First-principles data

MgAl2 in Cmmm, no. 65, (010) face, t_film = 6.3 Å | LDA (remark: doubtful: it includes the strain energy of another functional's geometry) | surface formation energy 0.96 J m⁻²
Ni2GeSi in Pmn21, (100) surface, 8.5 Å film | AM05 (remark: doubtful: it includes the strain energy of another functional's geometry) | surface formation energy 1.99 J m⁻²